crystal & symmetry & system & functional & result & measured \\
\hline
In$_2$AlN$_3$ & Cc, no. 9 & - & r2SCAN+rVV10 & density ρ 6.11 g/cc; energy relative to the most stable decomposition products 39 meV/atom; cohesive energy E$_c$ 4.53 eV/atom & - \\
ordered CsIn$_{0.5}$Al$_{0.5}$F$_3$ & Fm$\bar{3}$m, no. 225 & - & r²SCAN & density ρ 4.74 g/cc; energy relative to the most stable decomposition products 36 meV/atom; cohesive energy E$_c$ 4.42 eV/atom & - \\
Ag$_4$Bi$_4$O$_4$S$_5$ & I4/mmm, no. 139 & - & r2SCAN+rVV10 & density ρ 8.04 g/cc; energy relative to the most stable decomposition products 139 meV/atom; cohesive energy E$_c$ 3.52 eV/atom; density of states at the Fermi energy 0.37 per eV per atom & - \\
Zr$_2$TiMoSi$_2$ & P$\bar{4}$m2, no. 115 & - & r²SCAN & density ρ 6.15 g/cc; energy relative to the most stable decomposition products -35 meV/atom; cohesive energy E$_c$ 6.01 eV/atom; density of states at the Fermi energy 0.39 per eV per atom & - \\
rock-salt TaC & - & nonmagnetic calculation & r²SCAN & density ρ 14.43 g/cc; cohesive energy E$_c$ 8.47 eV/atom; density of states at the Fermi energy 0.299 per eV per atom & TaC (NaCl type, Fm-3m): cohesive energy = 8.46 eV per atom; TaC (cubic, Fm-3m): density = 14.5 g/cm³ (293 K) \\
CsSr3Nb8O16 & Pm & - & r²SCAN & density ρ 5.90 g/cc; energy relative to the most stable decomposition products 33 meV/atom; cohesive energy E$_c$ 6.46 eV/atom; density of states at the Fermi energy 0.11 per eV per atom & - \\
Ba$_3$P$_2$Te$_6$ & R$\bar{3}$c, no. 167 & - & r²SCAN & density ρ 4.73 g/cc; energy relative to the most stable decomposition products 140 meV/atom; cohesive energy E$_c$ 3.45 eV/atom & - \\
MgHfZr$_4$N$_6$ & P$\bar{3}$m1, no. 164 & - & r²SCAN & density ρ 7.65 g/cc; energy relative to the most stable decomposition products 48 meV/atom; cohesive energy E$_c$ 6.78 eV/atom; density of states at the Fermi energy 0.26 per eV per atom & - \\
LiAl$_5$S$_8$ & F$\bar{4}$3m, no. 216 & nonmagnetic calculation & r2SCAN+rVV10 & density ρ 2.67 g/cc; cohesive energy E$_c$ 4.53 eV/atom & Li0.5Al2.5S4 (alloy, spinel, Fd-3m): density = 2.65 g/cm³ (X-ray density) \\
Sr3Cu2O6 & I4/mmm & - & r²SCAN & density ρ 5.50 g/cc; energy relative to the most stable decomposition products 62 meV/atom; cohesive energy E$_c$ 4.73 eV/atom; density of states at the Fermi energy 0.17 per eV per atom & - \\
NdZnAsO & P6$_3$mc, no. 186 & - & r²SCAN & density ρ 6.58 g/cc; energy relative to the most stable decomposition products 73 meV/atom & - \\
TiGe & P2$_1$3, no. 198 & - & r²SCAN & density ρ 6.14 g/cc; energy relative to the most stable decomposition products 200 meV/atom; cohesive energy E$_c$ 4.74 eV/atom; density of states at the Fermi energy 0.91 per eV per atom & TiGe (orthorhombic, Pmm2): density = 5.86 g/cm³ \\
Ti2TcBe & P4/mmm & - & r²SCAN & density ρ 6.04 g/cc; energy relative to the most stable decomposition products 20 meV/atom; cohesive energy E$_c$ 5.24 eV/atom; density of states at the Fermi energy 0.66 per eV per atom & - \\
Pd$_{13}$Tl$_3$ & Amm2, no. 38 & - & r²SCAN & density ρ 12.80 g/cc; energy relative to the most stable decomposition products 37 meV/atom; cohesive energy E$_c$ 3.87 eV/atom; density of states at the Fermi energy 0.63 per eV per atom & - \\
Ga$_2$Mo$_3$O$_{12}$ & Pbcn, no. 60 & - & r²SCAN & density ρ 3.79 g/cc; energy relative to the most stable decomposition products -5 meV/atom; cohesive energy E$_c$ 5.41 eV/atom & - \\
Sr$_4$Bi$_2$O & I4/mmm, no. 139 & - & r²SCAN & density ρ 5.88 g/cc; energy relative to the most stable decomposition products -65 meV/atom; cohesive energy E$_c$ 3.79 eV/atom & - \\
cubic GeTe & Fm-3m & - & optB86b-vdW & density ρ 6.25 g/cc & density = 6.19 g/cm³ (β, cubic) \\
FeGa$_3$O$_6$ & P$\bar{1}$, no. 2 & - & r2SCAN+U & density ρ 5.62 g/cc; energy relative to the most stable decomposition products 37 meV/atom & - \\
Co$_2$P$_2$O$_7$ & P2$_1$/c, no. 14 & - & r2SCAN+U & density ρ 4.09 g/cc; energy relative to the most stable decomposition products -15 meV/atom & - \\
Be$_{31}$InAsTe$_{31}$ & Cm, no. 8 & - & r²SCAN & density ρ 5.01 g/cc; energy relative to the most stable decomposition products 16 meV/atom; cohesive energy E$_c$ 3.47 eV/atom & - \\
KYHfS$_4$ & Cmcm, no. 63 & - & r²SCAN & density ρ 3.89 g/cc; energy relative to the most stable decomposition products 73 meV/atom; cohesive energy E$_c$ 5.27 eV/atom & - \\
Na$_2$GeHTe$_3$O$_{12}$F & Cm, no. 8 & - & r²SCAN & density ρ 4.76 g/cc; cohesive energy E$_c$ 3.91 eV/atom & - \\
HfTiO4 & P2/c & - & r2SCAN+U & density ρ 7.23 g/cc; energy relative to the most stable decomposition products 17 meV/atom & HfTiO4 (Pbcn): density = 7.21 g/cm³ \\
AgFeSe$_2$ & Pna2$_1$, no. 33 & - & r²SCAN & density ρ 5.54 g/cc; energy relative to the most stable decomposition products 9 meV/atom; cohesive energy E$_c$ 3.46 eV/atom & - \\
ThFe$_4$P$_{12}$ & Im$\bar{3}$, no. 204 & - & r²SCAN & density ρ 5.83 g/cc; energy relative to the most stable decomposition products -38 meV/atom; cohesive energy E$_c$ 4.44 eV/atom & - \\
Nb$_4$Ru$_4$Si$_7$ & I4/mmm, no. 139 & - & r²SCAN & density ρ 7.47 g/cc; energy relative to the most stable decomposition products 61 meV/atom; cohesive energy E$_c$ 6.20 eV/atom; density of states at the Fermi energy 0.61 per eV per atom & - \\
TiMoTc$_2$ & Fm$\bar{3}$m, no. 225 & - & r²SCAN & density ρ 9.50 g/cc; energy relative to the most stable decomposition products -50 meV/atom; cohesive energy E$_c$ 6.11 eV/atom; density of states at the Fermi energy 0.32 per eV per atom & - \\
BaSc$_4$Ru$_2$Ge & Cmcm, no. 63 & - & r2SCAN+rVV10 & density ρ 5.56 g/cc; energy relative to the most stable decomposition products -3 meV/atom; cohesive energy E$_c$ 5.19 eV/atom; density of states at the Fermi energy 0.25 per eV per atom & - \\
Hf$_6$Sn$_2$C & Fm$\bar{3}$m, no. 225 & - & GGA-PBEsol & density ρ 12.68 g/cc; energy relative to the most stable decomposition products 73 meV/atom; density of states at the Fermi energy 0.17 per eV per atom & - \\
TiCr$_2$ & Fd$\bar{3}$m, no. 227 & - & r²SCAN & density ρ 6.35 g/cc; energy relative to the most stable decomposition products 80 meV/atom; cohesive energy E$_c$ 3.79 eV/atom; density of states at the Fermi energy 0.46 per eV per atom & - \\
WAs$_2$Se$_2$ & P3m1, no. 156 & - & r2SCAN+rVV10 & density ρ 7.16 g/cc; cohesive energy E$_c$ 4.30 eV/atom & - \\
CaAl2As2 & P63/mmc & - & r2SCAN+rVV10 & density ρ 3.52 g/cc; energy relative to the most stable decomposition products 32 meV/atom; cohesive energy E$_c$ 3.99 eV/atom & - \\